Calculations on FrRbK2OBr2 (I4mm) with LDA (remark: doubtful) yield a mean clamped-ion dielectric constant of 3.078 and a long-wavelength refractive index n∞ averaged over polarisation directions of 1.754.

With DSH, we obtain for CdSO4 (Cmcm) (on the lattice of MgSO4) a calculated electronic band gap of 8.01 eV.

With r2SCAN, we obtain for tetragonal InAuCu2Sn8 (I4/mmm, #139) an average DOS within approximately ±0.4 eV of the Fermi level of 0.414 states/eV per atom.

Calculations on VRuCo2 (P4/mmm) with PBEsol yield a cell volume per atom of 11.4 A^3/atom.

With PBEsol+U+SOC, we obtain for tetragonal YZn2Al2 (I4/mmm, #139) a calculated electronic band gap of 0.00 eV.

Calculations on RbVOBrCl3 (P1) with PBEsol (remark: doubtful) yield an εs of 7.4.

In the lab, unstrained CuGaS2 (I-42d) shows a band gap of 2.33 eV. With evGW0@PBEsol, we obtain for chalcopyrite copper thiogallate ((001)-plane biaxial strain: +1.5%, cell clamped out of plane) a calculated electronic band gap of 1.71 eV.

Calculations on monoclinic BeZn3Hg2S5Se (Cm, #8) with HSE06 yield an average nearest-neighbor distance at the 4-coordinate Be site of 2.230 Å.

Calculations on hexagonal Hf2GaN (P6_3/mmc, #194) (+1.5% [1-100] uniaxial strain) with PET-OMat-S (machine-learned potential) yield a strain energy Es of 2.203 meV per atom and a uniaxial stress σ (positive in tension) of 2.998 GPa.

With PBEsol, we obtain for Mo2RuAg (P4mm) a frequency of the lowest Γ-point optical mode (negative values denote imaginary frequencies) of 89.52 cm⁻¹.

With r2SCAN, we obtain for cubic Sc6Sn2C (Fm-3m, #225) (remark: without LO-TO splitting) an ω_max(Γ) of 507 cm⁻¹.

Calculations on LaScSe2 (R-3m) (on the lattice of YScSe2) with HISS yield an average DOS within approximately ±0.2 eV of the Fermi level of 0.398 states/eV per atom and a ⟨vF⟩ of 7.389 10⁵ m/s.